## a-HfO2 with a surface OH coverage of 6.7 per nm², (cyclopentadienyl)tris(dimethylamido)zirconium adsorbed, 1.19 nm² surface unit cell
HSE06-D3(BJ)//r²SCAN+rVV10 results
remark: not checked against measurements; includes a rearrangement of the surface; one patch of a glass that a learned potential made
molecular adsorption energy (negative if bound): -1.75 eV

## model SiOCH: methylated a-SiO2, 2.8 Si-CH3 nm⁻², 1.4 OH nm⁻², iodoethane adsorbed, 1.45 nm² surface unit cell
HSE06-D3(BJ)//r²SCAN+rVV10 results
remark: not checked against measurements; one patch of a glass that a learned potential made; the slab may have a lower form
molecular adsorption energy (negative if bound): -0.70 eV

## TiN(111), with a full layer of O in the places of the next N, and H on one O in three, aniline adsorbed, 0.93 nm² cell
optB88-vdW//r²SCAN+rVV10 results
remark: not checked against measurements
molecular adsorption energy (negative if bound): -1.03 eV

## amorphous Si3N4 with 4.3 NH2 and 4.3 NH per nm², (cyclopentadienyl)tris(dimethylamido)hafnium adsorbed on a full inhibitor layer of methanesulfonic acid (bound by MeSO3H + NH2* → CH3SO3* + NH3; 3.4 per nm²), 1.16 nm² cell
optB88-vdW//r²SCAN+rVV10 results
remark: not checked against measurements; one patch of a glass that a learned potential made; the slab has a lower form
molecular adsorption energy (negative if bound): -1.03 eV

## clean (0001) facet of Ru, (ethylcyclopentadienyl)(pyrrolyl)ruthenium adsorbed on a full inhibitor layer of bis(dimethylamino)dimethylsilane (bound by SiMe2(NMe2)2 → SiC6H17N2* + ½ H2; 1.9 per nm²), less one molecule per cell,, 1.57 nm² surface unit cell
r²SCAN+rVV10 results
remark: not checked against measurements
molecular adsorption energy (negative if bound): -1.56 eV

## hydroxylated monoclinic ZrO2(-111) with 4.5 bridging OH nm⁻², HfCl4 adsorbed on a full inhibitor layer of trimethoxy(propyl)silane (bound by Si(nPr)(OMe)3 + H* → SiC5H13O2* + CH4O; 2.3 per nm²), 1.33 nm² surface unit cell
HSE06-D3(BJ)//r²SCAN+rVV10 results
remark: not checked against measurements; includes a rearrangement of the surface
molecular adsorption energy (negative if bound): -0.56 eV

## bare W(110), Mo(C6H6)2 adsorbed on a full inhibitor layer of acetylacetone (enol) (bound by Hacac → C5H7O2* + ½ H2; 2.7 per nm²), less one molecule per cell,, 1.48 nm² cell
rev-vdW-DF2//r²SCAN+rVV10 results
remark: not checked against measurements; a structure isn't fully relaxed
molecular adsorption energy (negative if bound): -1.49 eV

## a-Al2O3 with a surface OH coverage of 7.2 per nm², MoO2Cl2 adsorbed on a full inhibitor layer of butylamine (bound by BuNH2 + OH* → C4H10N* + H2O; 3.6 per nm²), 1.11 nm² surface unit cell
r²SCAN+rVV10 results
remark: not checked against measurements; one patch of a glass that a learned potential made; the slab has a lower form
molecular adsorption energy (negative if bound): -0.97 eV

## bare Mo(110), Mo(C6H6)2 adsorbed on a full inhibitor layer of (dimethylamino)trimethylsilane (bound by SiMe3(NMe2) → SiC5H14N* + ½ H2; 2.0 per nm²), 1.54 nm² cell
r²SCAN+rVV10 results
remark: not checked against measurements; a structure isn't fully relaxed
molecular adsorption energy (negative if bound): -0.65 eV